Simulation summary

Task: estimate the PBEsol on HSE06 geometries result for a C-for-Al substitution in wurtzite aluminium nitride (charge -2, spin 1/2, about Cs symmetry, nucleus: Al with 4 N at 1.86 to 1.90 Å, 2.95 Å from the atom with the most spin, mean of 2 alike) (remark: this charge is never the stable one).
Answer: ²⁷Al C_Q -2.28 MHz and Voronoi spin population of the atom 0.013 electrons

Q: What does HSE give for interstitial H near the interfaces of SiO2 on 4H-SiC(0001) and (000-1) (4.7 Å into the 4H-SiC from interface 2, the C face, (000-1), of 4H-SiC against SiO2, bonded to 1 C + 1 Si at charge +1, bonded to 3 Si at charge -1) (remark: one site in one model; a metastable level; this method missed its lab check)?
A: The +1/0 trap level above the valence band edge of 4H-SiC is 2.36 eV, the +1/0 defect level measured down from the conduction-band bottom of 4H-SiC is 0.77 eV, the (+1/0) charge transition level above the VBM of amorphous SiO2 is 4.78 eV, the depth of the (+1/0) defect level below the conduction band edge of amorphous SiO2 is 2.69 eV, the 0/-1 trap level above the valence band edge of 4H-SiC is 1.23 eV and the 0/-1 defect level measured down from the conduction-band bottom of 4H-SiC is 1.90 eV.

Q: What does PBEsol + a wind-force scattering model give for the jump of one host Si atom into a neighboring Si vacancy in W5Si3 (I4/mcm) (3.79 Å jump with fractional vector 0.33, -0.17, -0.25, from the 4a Si site to the 8h Si site) (remark: the same calculation in r2SCAN missed its lab check; its sign is often wrong in transition metals)?
A: The electron-wind parameter K = ρZ_wind for I ∥ jump vector, counted negative when the wind drives the atom along the electron flow is 94 μΩ·cm.

Q: What does scalar-relativistic r²SCAN give for the isolated neutral Mg–Al diatomic system (unrestricted formalism, lowest electronic state obtained)?
A: The net number of unpaired electrons at 2.4 Å is 1 and the net number of unpaired electrons at 2.6 Å is 1.

Q: What does ωB97M-V//ωB97X-D3(BJ) give for gaseous CuF (name: copper monofluoride) (remark: not checked against measurements)?
A: The vertical electron affinity EA_v is 1.16 eV, the EA (adiabatic) is 1.19 eV and the vertical detachment energy of the anion is 1.30 eV.

Task: estimate the r²SCAN + spin-orbit coupling + Boltzmann transport with a constant mean free path result for hexagonal Y5Ir3 (P63/mcm) (relaxed using the r2SCAN functional) (remark: the same calculation in r2SCAN missed its lab check; the structure isn't fully relaxed; the mean Hall coefficient's sign depends on the scattering that is assumed).
Answer: ordinary Hall coefficient for B ∥ a and ω_cτ ≪ 1 at 295 K (R_H < 0 for electrons) 3.75 ×10⁻¹⁰ m³/C, low-field ordinary Hall coefficient R_H at 295 K for B ∥ c 7.96 ×10⁻¹⁰ m³/C and orientationally averaged weak-field ordinary Hall coefficient at 295 K 5.16 ×10⁻¹⁰ m³/C

Task: estimate the DD-RSH-CAM result for Fe on Si's site in Si2ON2 (Cmc21).
Answer: d_min(Fe–O), q = +2 1.73 Å, Fe off-site displacement, q = +2 0.17 Å, d_min(Fe–O), q = +1 1.76 Å, Fe off-site displacement, q = +1 0.18 Å, d_min(Fe–O), q = 0 1.79 Å and Fe off-site displacement, q = 0 0.12 Å

Q: What does scalar-relativistic LDA give for the isolated neutral Cr–La diatomic system (lowest-energy state found, with respect to the isolated atoms) (remark: not checked against measurements)?
A: The interaction energy ΔE_int at 0.7 Å is 626.9 eV, the interaction energy ΔE_int at 0.8 Å is 382.1 eV, the interaction energy ΔE_int at 0.9 Å is 229.9 eV, the interaction energy ΔE_int at 1 Å is 137.9 eV, the interaction energy ΔE_int at 1.1 Å is 84.07 eV and the interaction energy ΔE_int at 1.2 Å is 51.48 eV.

Task: estimate the r²SCAN result for the fcc Cu(111) / L12 Al3Zr(111) junction (stacking from bottom to top, 16:3 coincidence cell, strain ≤ 0.5%, close-packed rows rotated by 30° from one crystal to the next) (remark: an idealized interface).
Answer: interlayer distance, lower Cu to upper Al3Zr 2.26 Å, nearest-neighbor Cu-Al separation between the lower Cu and the upper Al3Zr 2.39 Å and nearest-neighbor Cu-Zr separation between the lower Cu and the upper Al3Zr 2.60 Å

Task: estimate the r²SCAN+rVV10 result for wurtzite Al0.67Sc0.33N with 16.7% B on the cation sublattice ((0001) film, -2% biaxial strain, one Al24Sc16B8N48 SQS, single-domain) (remark: not checked against measurements).
Answer: piezoelectric modulus e33 1.77 C m⁻², piezoelectric modulus e31 -0.71 C m⁻², piezoelectric modulus e15 -0.34 C m⁻² and effective e31 of a clamped film -1.62 C m⁻²

Q: What does transition-state theory on rev-vdW-DF2//r²SCAN+rVV10 give for the reaction Hf(MeCp)2Me(OMe) → Hf(MeCp)2(OMe)* + Me* (Hf(MeCp)2Me(OMe) = methoxo(methyl)bis(methylcyclopentadienyl)hafnium) at a full inhibitor layer of 3-hexyne (bound by hexyne → C6H9* + ½ H2; 3.2 per nm²) on clean Ru(0001) (in-plane cell area 1.57 nm², pressure of the gas 10 Pa) (remark: not checked against measurements; an unconfirmed saddle; with estimated vibrations)?
A: The log10[k(250 °C)/s⁻¹] for the adsorbed precursor state reacting is -12.8.

Q: What does r²SCAN on r²SCAN+rVV10 geometries give for an N atom (in C2H6N; bonded to 2 C, and to Si of the surface) of reacted Ta(NMe2)5 (split into C8H24N4Ta (on O) and C2H6N (on Si)) on dried a-SiO2 with strained, exposed Si atoms and 1.4 free OH groups per nm² (coverage 0.69 × 10¹⁴ cm⁻²) (remark: one small patch, and a learned potential made the glass; the surface is metastable, as it has a lower form; other products may be lower)?
A: The ground-state Bader charge of N is -1.59 e, the Bader charge on N in the core-hole state, including the charge of the hole is -1.34 e and the increase in the adsorbate's Bader electron population with the core hole (an overestimate of the charge transfer) is 0.16.

Task: estimate the rev-vdW-DF2 result for Al(C2H5)(dmap) adsorbed on Al-terminated θ-CuAl2(001) (dmap: 1-dimethylamino-2-propoxide).
Answer: adsorption-induced work function shift Δφ for a surface area of 1.83 nm² per adsorbate -0.97 eV and highest-frequency harmonic mode of the adsorbate 3051 cm⁻¹

Q: What does transition-state theory on rev-vdW-DF2//r²SCAN+rVV10 give for tricarbonyl(trimethylenemethane)ruthenium adsorbed on a full inhibitor layer of pyridine (bound by pyridine → C5H4N* + ½ H2; 4.5 per nm²), less one molecule per cell, on TiN (100), bare (in-plane cell area 1.78 nm², pressure of the gas 10 Pa) (remark: not checked against measurements; with estimated vibrations)?
A: The log10 of the equilibrium fractional coverage by the intact molecule at 250 °C, ignoring reactions is -10.7.

Task: estimate the HISS + transition-state theory with r²SCAN prefactors result for a single H substituting for one O in amorphous In–Zn oxide of composition In:Zn = 1:2 (site average) (remark: a learned potential made the glass; not checked against measurements; in r2SCAN it would probably ionise first at some sites).
Answer: log10(k/s⁻¹) of the lowest-barrier metal-to-metal H hop at 100 °C, q = +1 -9.6, log10(k/s⁻¹) of the lowest-barrier metal-to-metal H hop at 250 °C, q = +1 -3.0 and log10(k/s⁻¹) of the lowest-barrier metal-to-metal H hop at 400 °C, q = +1 0.7

Task: estimate the HISS result for H interstitial in low-density amorphous InGaZnO4 (4.75 g/cm³) (site average) (remark: a learned potential made the glass; not checked against measurements; in r2SCAN it would probably ionise first at some sites).
Answer: minimum single-hop migration barrier of H among metal sites, q = -1 0.76 eV

Task: estimate the GGA-PBEsol result for interstitial Cl (Cl_i) diffusion in tetragonal germanium oxide (path: the lowest for long-range travel along one line, charge +1) (remark: not checked against measurements).
Answer: migration barrier E_m 0.50 eV

Q: What does RPBE give for the Σ7 (21-30) twin boundary in WC-type MoP (remark: not checked against measurements)?
A: The grain boundary energy is 1.028 J/m².

Task: estimate the HSE result for N on O's site in amorphous In-Ga-Zn oxide (In:Ga:Zn = 2:1:1) (mean over 3 sites with 2 In + 2 Zn around the defect's anion, Fermi level at the conduction band minimum, against ½N2 and ½O2) (remark: a learned potential made the glass; not checked against measurements, and a related check on crystals missed; a single hole may be bound too weakly).
Answer: defect formation energy, q = 0 4.84 eV

Task: estimate the r²SCAN on r²SCAN+rVV10 geometries result for an S atom (bonded to H and C, and to 2 Co of the surface) of intact adsorbed MeSH on clean Co(0001) (coverage 1.19 × 10¹⁴ cm⁻²) (remark: at best metastable, as a reacted form is lower).
Answer: ground-state Bader charge of S -0.03 e, Bader charge on S in the core-hole state, including the charge of the hole -0.26 e and increase in the adsorbate's Bader electron population with the core hole (an overestimate of the charge transfer) 0.77

Q: What does transition-state theory on r²SCAN+rVV10 give for the reaction Si-O + H2O → Si-OH + H-O of one molecule with one Si-O bond in Zn2SiO4 (amorphous) (for one 1.62 Å Si–O bond chosen for a low-energy transition state, attacked Si bonded to 4 O, leaving O bonded to 1 Si and 2 Zn at 95° and 142° to that bond) (remark: not checked against measurements; a learned potential made the glass; other bonds change too; the search is unsure in glasses with a metal; includes the molecule's move from another atom, where it may react more easily; rough, as the saddle's unstable mode wasn't resolved; the attacked bond doesn't fully break; no tunnelling or back reaction)?
A: The base-10 logarithm of the unimolecular rate constant in s⁻¹ for reaction of the pre-reactive complex at 400 °C is 8.0 and the base-10 logarithm of the unimolecular rate constant in s⁻¹ for reaction of the pre-reactive complex at 900 °C is 10.1.

Q: What does HSE06-D3(BJ)//r²SCAN+rVV10 give for the etch step (*Si)SiF3 + HCl(g) → *SiH + SiClF3(g) (HCl breaking the last Si-Si back bond; once the site has reacted with 2 F2) on Si(111), with one F on each top Si atom (1.15 nm² cell) (remark: not checked against measurements; an adsorbed atom starts beneath the surface; may include the relief of strain in an etched pit; other bonds change too; the product probably lies well above its usual form)?
A: The energy of the separated products relative to the separated reactants is -0.73 eV.

Q: What does r²SCAN on HSE06 geometries give for a N-for-O substitution in β-gallia (charge +2, spin 1/2, on the O site with 3 Ga at a mean 1.91 Å, about C1 symmetry, nucleus: O with 3 Ga at 1.82 to 1.94 Å, 2.84 Å from the atom with the most spin)?
A: The e²qQ/h for ¹⁷O is 6.48 MHz and the Voronoi spin population of the atom is 0.020 electrons.

Task: estimate the PBEsol ΔSCF on r²SCAN+rVV10 geometries result for a surface Ir atom (bonded to 9 Ir, and to O of the adsorbate; 1.2 Å below the adsorbate-free surface's top heavy atom) beside reacted H2O2 (split into 2 × OH (on Ir)) on 0.25 ML O(fcc)/Ir(111)-(2×2) (coverage 0.98 × 10¹⁴ cm⁻²) (remark: other products may be lower).
Answer: E_B(Ir 4f7/2) (E_F = 0, calibrated to one experimental line) 60.68 eV and Ir 4f7/2 core-level shift with respect to the substrate line -0.13 eV

Q: What does r²SCAN+rVV10 give for the etch step SF6(g) → 2 F (each on 1 Al) + SF4 (on 1 Ni), where the SF4 is held only through its F, with no bond from its S to the surface (SF6 breaking its S-F bond) on bare (110) facet of NiAl (0.92 nm² surface cell) (remark: not checked against measurements)?
A: The E_ads before reaction (negative = bound) is -0.21 eV and the energy of reaction, separated reactants to product is -3.40 eV.

Task: estimate the PBE0-D3(BJ)//ωB97X-D3(BJ) result for the gas-phase dissociation LaCl3(NCMe) → LaCl2(NCMe) + Cl (NCMe: acetonitrile) (remark: not checked against measurements).
Answer: BDE at 0 K 4.91 eV

Q: What does r²SCAN+rVV10 give for the reaction Se-Se + HF → Se-F + H-Se of one molecule with one Se-Se bond in GeSe2 (amorphous) (at one 2.31 Å bond picked as typical, with the attacked Se bonded to 1 Se and 1 Ge, and the leaving Se to 1 Se and 1 Ge at an angle of 100° to the bond, with the molecule beside it, before it reacts) (remark: a learned potential made the glass)?
A: The Se(attacked)–Se(leaving) distance is 2.31 Å, the interatomic distance from the attacked Se center to the F of the reacting molecule is 5.13 Å, the interatomic distance between the reacting molecule's F and the migrating H is 0.95 Å and the distance d(Se–H) between the leaving and transferred atoms is 5.04 Å.

Task: estimate the r²SCAN (VASP) result for Ti on Si's site at the intrinsic stacking fault on (111) in SiC (F-43m) (charge 0).
Answer: titanium Bader net charge at the nearest site to the fault plane 1.8 e, distance from Ti on the site closest to the fault plane to its nearest C neighbor 2.005 Å, off-center displacement of Ti at the site closest to the fault plane 0.05 Å, Q_Bader(Ti), far from the fault 1.8 e, d_min(Ti–C) far from the fault 2.001 Å and off-site shift Δr(Ti) at a site remote from the fault 0.00 Å

Q: What does transition-state theory on optB88-vdW//r²SCAN+rVV10 give for iodoethane adsorbed on clean Mo(110) (1.12 nm² supercell) (remark: not checked against measurements)?
A: The Arrhenius activation energy of molecular desorption at 250 °C is 1.32 eV, the log10 k_des (k_des in s⁻¹) for desorption of the intact molecule at 150 °C is 0.5, the log10 k_des (k_des in s⁻¹) for desorption of the intact molecule at 250 °C is 3.5, the log10 k_des (k_des in s⁻¹) for desorption of the intact molecule at 350 °C is 5.5 and the log10 k_des (k_des in s⁻¹) for desorption of the intact molecule at 450 °C is 7.0.

Q: What does LAK on r²SCAN geometries give for the P-4m2 phase of Si3Ge in which tellurium substitutes for 12.5% of the germanium atoms (1.5×10²¹ dopants per cm³) (atomically ordered alloy, neutral dopants on a regular lattice, r2SCAN cell of the dopant-free crystal, SOC off) (remark: the same calculation in HSE06 missed its lab check)?
A: The rigid-band electron optical effective mass of the undoped host at equal carrier density is 0.470 m₀ and the unscreened intraband plasma energy ħω_p of the dopant-free host with the Fermi level rigidly shifted to the same electron density is 2.97 eV.

Q: What does HSE give for a near-interface N dangling-bond defect (N bonded to two Si) with additional F in Si4O5N2/Si(001) (in the amorphous Si4O5N2, 3.7 Å away from interface 2) (remark: one site in one model; the site was built around H, so may be tight; a lower structure may be missing; not checked against measurements)?
A: The binding energy of F relative to a free F atom (positive if bound), charge state 0 before and after binding is 2.82 eV, the binding energy relative to an isolated F atom with the Fermi level at the Si valence band maximum (positive = bound) is 2.78 eV, the binding energy referenced to a single F atom in vacuum (Fermi level midway between the Si VBM and CBM, positive for exothermic binding) is 2.21 eV and the binding energy relative to an isolated F atom with the Fermi level at the Si conduction band minimum (positive = bound) is 1.65 eV.

Q: What does CCSD(T)//ωB97X-D3(BJ) give for the gas-phase dissociative electron attachment e⁻ + SH(NMe2) → S(NMe2) + H⁻ (remark: not checked against measurements)?
A: The thermodynamic energy threshold E_thr at 0 K is 2.23 eV.